Computed values

Within GGA-PBEsol, La3PSe2 (space group Immm) is found to have a density of states N(E) averaged over approximately EF ± 0.2 eV of 0.453 states/eV per atom, a Voigt–Reuss–Hill shear modulus of 41.10 GPa, an isotropic Young's modulus in the Voigt–Reuss–Hill (VRH) scheme of 104.8 GPa, a Poisson's ratio νH in the Hill approximation of 0.276, a vL (polycrystal) of 4.629 km/s and a speed of sound (shear waves, polycrystal) of 2.576 km/s.

Within r²SCAN, PdAg2 (space group I4/mmm, no. 139) is found to have a density of states N(E) averaged over approximately EF ± 0.2 eV of 0.335 states/eV per atom and an average vF of 9.304 10⁵ m/s.

Within vdW-DF3-opt1, a MgNi6Ge6(10-11) slab (space group P6/mmm, no. 191) (11.4 Å slab) is found to have a density of states N(E) averaged over approximately EF ± 0.2 eV of 0.494 states/eV per atom.

an Au2GeSb(001) slab (space group Pmmn, no. 59) (14.8 Å slab) was studied in GGA-PBEsol (remark: doubtful), where its density of states N(E) averaged over approximately EF ± 0.2 eV equals 0.398 states/eV per atom.

Within HISS, the (110) surface of AgIn5 (space group P4/mmm) (9.2 Å film) (remark: doubtful) is found to have a density of states N(E) averaged over approximately EF ± 0.2 eV of 0.369 states/eV per atom.

a Pr2O2S(11-20) slab (space group P-3m1, no. 164) (3.9 Å slab) was studied in GGA-PBEsol, where its density of states N(E) averaged over approximately EF ± 0.2 eV equals 2.596 states/eV per atom, its spin polarization ratio near the Fermi energy equals 100 % and its maximum local spin moment equals 1.804 μB.

Within r2SCAN+SOC, Sr2PtAl (space group R3m, no. 160) is found to have a density of states N(E) averaged over approximately EF ± 0.2 eV of 0.776 states/eV per atom and an average vF of 4.220 10⁵ m/s.

a CrMn2Al(110) slab (space group P4/mmm, no. 123) (6.0 Å slab) was studied in r²SCAN (remark: doubtful), where its density of states N(E) averaged over approximately EF ± 0.2 eV equals 0.464 states/eV per atom, its spin polarization ratio near the Fermi energy equals -10.36 % and its maximum local spin moment equals 3.124 μB.

a BaPt4Si4(001) slab (space group I4/m, no. 87) (6.9 Å slab) was studied in MS0, where its density of states N(E) averaged over approximately EF ± 0.2 eV equals 0.430 states/eV per atom.

a CaYAgAl(110) slab (space group F-43m, no. 216) (7.7 Å slab) was studied in EV93, where its density of states N(E) averaged over approximately EF ± 0.2 eV equals 0.735 states/eV per atom.

Within r2SCAN+SOC, the (10-10) surface of Hf3Ti3Ge2Si (space group P-62m) (6.0 Å film) is found to have a density of states N(E) averaged over approximately EF ± 0.2 eV of 1.207 states/eV per atom.

Within SCAN+rVV10, the (001) surface of W4MoSi10 (space group C2/m) (14.8 Å film) is found to have a density of states N(E) averaged over approximately EF ± 0.2 eV of 0.341 states/eV per atom.

Within r²SCAN, a CaLa5(110) slab (space group P4/mmm, no. 123) (7.7 Å slab) (remark: doubtful) is found to have a density of states N(E) averaged over approximately EF ± 0.2 eV of 1.396 states/eV per atom.

A (001) film of MgTaGe (about 14 Å thick (on the ordered crystal's own axes), with Cd for the outermost Mg) was studied in SOGGA, where its density of states N(E) averaged over approximately EF ± 0.2 eV equals 0.590 states/eV per atom.

Within WC, a SrRhGa3(100) slab (space group I4mm, no. 107) (8.7 Å slab) is found to have a density of states N(E) averaged over approximately EF ± 0.2 eV of 0.635 states/eV per atom.

Within GGA-PBEsol, the (110) surface of inverse Heusler Mn2FeAl (space group F-43m) (4.0 Å film) (remark: doubtful) is found to have a density of states N(E) averaged over approximately EF ± 0.2 eV of 1.109 states/eV per atom, a spin polarization ratio near the Fermi energy of -22.27 % and a maximum local spin moment of 2.503 μB.

a FePd3(11-20) slab (space group R-3m, no. 166) (5.4 Å slab) was studied in GGA-PBEsol, where its density of states N(E) averaged over approximately EF ± 0.2 eV equals 1.198 states/eV per atom, its spin polarization ratio near the Fermi energy equals -27.24 % and its maximum local spin moment equals 3.188 μB.

Within HSE06, a NiCuTe(001) slab (space group P4/nmm, no. 129) (17.3 Å slab) is found to have a density of states N(E) averaged over approximately EF ± 0.2 eV of 0.371 states/eV per atom.

a NdRu2Ge2(100) slab (space group I4/mmm, no. 139) (6.3 Å slab) was studied in TASK, where its density of states N(E) averaged over approximately EF ± 0.2 eV equals 0.608 states/eV per atom.

Within HSE06, La3In2Ge (space group P-3m1) is found to have a density of states N(E) averaged over approximately EF ± 0.2 eV of 0.363 states/eV per atom.

a Zr2NiZn3(10-10) slab (space group P63/mmc, no. 194) (13.2 Å slab) was studied in HSE06, where its density of states N(E) averaged over approximately EF ± 0.2 eV equals 0.677 states/eV per atom.

a SrMgTiPt2(100) slab (space group I-4m2, no. 119) (6.4 Å slab) was studied in r²SCAN, where its density of states N(E) averaged over approximately EF ± 0.2 eV equals 0.704 states/eV per atom.

Within HSEsol, a Pd3Au4(010) slab (space group Immm, no. 71) (9.8 Å slab) is found to have a density of states N(E) averaged over approximately EF ± 0.2 eV of 0.290 states/eV per atom.

A (001) slab of NiHfAs2 (thickness: approx. 13 Å, indexing: ordered cell, substitution: Bi for outermost As) was studied in GGA-PBEsol, where its density of states N(E) averaged over approximately EF ± 0.2 eV equals 0.431 states/eV per atom.